First-principles data

Mg_In + H near the interface of amorphous HfO₂ on amorphous In₃GaZn₂O₈, distance from interface 1 into the amorphous In₃GaZn₂O₈: 3.2 Å by DFT (r2SCAN) (remark: one site in one model; not checked against measurements) → binding energy (positive if bound) relative to interstitial H 6.3 Å into the amorphous In3GaZn2O8 (Fermi level at the VBM of amorphous In3GaZn2O8) 0.01 eV, binding energy (positive if bound) relative to interstitial H 6.3 Å into the amorphous In3GaZn2O8 (Fermi level at mid-gap of amorphous In3GaZn2O8) 0.29 eV, binding energy (positive if bound) relative to interstitial H 6.3 Å into the amorphous In3GaZn2O8 (Fermi level at the CBM of amorphous In3GaZn2O8) 0.29 eV